polar Pca2_1 Hf₀.₅Zr₀.₅O₂(111) slab between the (0001) faces of two ruthenium electrodes shorted together, 6 cation planes thick, ordered alloy, hcp Ru strained to fit the film, abrupt single-domain model, polarization counted from cubic fluorite, with 1/2 O added and 1/2 H added for each outermost cation at its top interface, polarized toward the top interface by LDA on r2SCAN+rVV10 geometries (remark: not checked against measurements; the film became distorted at an interface) => out-of-plane electric field in the film (negative if it opposes the polarization) 3.8 MV/cm
polar Pca2_1 Hf₀.₅Zr₀.₅O₂(001) slab between the (110) faces of two tungsten electrodes shorted together, monodomain layer 8 cation planes thick, ordered cation sublattice, abrupt junctions, bcc W strained to be commensurate with the layer, P measured from cubic fluorite, O-rich upper interface (1/6 extra per outermost cation), polarized toward it by PBEsol on r2SCAN+rVV10 geometries (remark: not checked against measurements) => out-of-plane electric field in the film (negative if it opposes the polarization) 1.3 MV/cm
polar Pca2_1 Hf₀.₅Zr₀.₅O₂(001) slab between the (110) faces of two molybdenum electrodes shorted together, monodomain layer 8 cation planes thick, ordered cation sublattice, abrupt junctions, bcc Mo strained to be commensurate with the layer, P measured from cubic fluorite, O-rich upper interface (1/2 extra per outermost cation), polarized toward it by r2SCAN+rVV10 (remark: not checked against measurements) => out-of-plane electric field in the film (negative if it opposes the polarization) -0.5 MV/cm